First-principles data

Sr2NI [R-3m, No. 166] by r²SCAN+rVV10 and r²SCAN => strongest infrared line 235 cm-1, strongest infrared line's intensity 1866 km/mol, total infrared intensity 2489 km/mol, highest polar longitudinal frequency 422 cm-1
gadolinium manganese aluminum sulfide Gd3MnAlS7 [P63, No. 173] by r²SCAN and HSE06 => strongest infrared line 176 cm-1, strongest infrared line's intensity 868 km/mol, total infrared intensity 6007 km/mol, highest polar longitudinal frequency 496 cm-1
AgPtF5 [C2/c] by r²SCAN => strongest infrared line 560 cm-1, strongest infrared line's intensity 325 km/mol, total infrared intensity 1162 km/mol, highest polar longitudinal frequency 601 cm-1
magnesium scandium gallium sulfide MgScGaS4 [Pnma, No. 62] by r²SCAN => strongest infrared line 245 cm-1, strongest infrared line's intensity 721 km/mol, total infrared intensity 3708 km/mol, highest polar longitudinal frequency 433 cm-1
Sr2MgBiSb [Cmc21] by r²SCAN+rVV10 and r²SCAN => strongest infrared line 123 cm-1, strongest infrared line's intensity 201 km/mol, total infrared intensity 1045 km/mol, highest polar longitudinal frequency 264 cm-1
Ba2Sr2CaTi5O15 [Pm, No. 6] by r²SCAN => strongest infrared line 75 cm-1, strongest infrared line's intensity 11920 km/mol, total infrared intensity 45876 km/mol, highest polar longitudinal frequency 825 cm-1
HoAsO4 [I41/amd, No. 141] by r²SCAN => strongest infrared line 794 cm-1, strongest infrared line's intensity 1627 km/mol, total infrared intensity 3872 km/mol, highest polar longitudinal frequency 940 cm-1
ZnAlON [Pca21, No. 29] by r²SCAN => strongest infrared line 699 cm-1, strongest infrared line's intensity 526 km/mol, total infrared intensity 2982 km/mol, highest polar longitudinal frequency 847 cm-1
BaSr2GaO4F [I4/mcm, No. 140] by r²SCAN => strongest infrared line 594 cm-1, strongest infrared line's intensity 794 km/mol, total infrared intensity 4704 km/mol, highest polar longitudinal frequency 678 cm-1
CsBrF6 [R-3, No. 148] by r²SCAN => strongest infrared line 484 cm-1, strongest infrared line's intensity 1459 km/mol, total infrared intensity 2435 km/mol, highest polar longitudinal frequency 589 cm-1
cubic perovskite RbUO3 by r²SCAN+U and HSE06 => strongest infrared line 400 cm-1, strongest infrared line's intensity 5639 km/mol, total infrared intensity 7356 km/mol, highest polar longitudinal frequency 705 cm-1
silver copper fluoride Ag4Cu3F10 [I4/mmm, No. 139] by PBEsol+U => strongest infrared line 170 cm-1, strongest infrared line's intensity 723 km/mol, total infrared intensity 3743 km/mol, highest polar longitudinal frequency 542 cm-1
LaTiSbO6 [P312, No. 149] by r²SCAN => strongest infrared line 405 cm-1, strongest infrared line's intensity 2519 km/mol, total infrared intensity 9764 km/mol, highest polar longitudinal frequency 714 cm-1
BaCdAsF [P4/nmm, No. 129] by r²SCAN => strongest infrared line 123 cm-1, strongest infrared line's intensity 462 km/mol, total infrared intensity 1244 km/mol, highest polar longitudinal frequency 327 cm-1
KGeON [Pca21] by r²SCAN => strongest infrared line 685 cm-1, strongest infrared line's intensity 594 km/mol, total infrared intensity 2436 km/mol, highest polar longitudinal frequency 864 cm-1
strontium calcium telluride SrCa2Te3 [Immm, No. 71] by r²SCAN+rVV10 and r²SCAN => strongest infrared line 143 cm-1, strongest infrared line's intensity 441 km/mol, total infrared intensity 1387 km/mol, highest polar longitudinal frequency 212 cm-1